Compound & System & Method & Remark & Kinetic energy of the target slab 26.2 fs into the simulation [eV] & Kinetic energy of the target slab 29.8 fs into the simulation [eV] & Kinetic energy of the target slab 73.1 fs into the simulation [eV] & Kinetic energy of the target slab 162.6 fs into the simulation [eV] & Kinetic energy of the target slab 278.9 fs into the simulation [eV] & Kinetic energy of the target slab 393.7 fs into the simulation [eV] \\
\hline
amorphous SiO$_2$ with surface densities of 2.1 OSi(CH3)3 per nm² and 2.1 OH per nm² & one impact of a neutral 50 eV Ar atom, 0° off-normal, 0 K slab, initial line of flight 1.65 Å from H (1.5 Å above z = 0) and 0.92 Å from O (1.2 Å below), depth z positive into the slab from the outermost host atom & r²SCAN molecular dynamics & the total energy wasn't well conserved; one trajectory, not a mean; a learned potential made the glass & 1.36 & 5.37 & 17.79 & 20.25 & 17.49 & 14.91 \\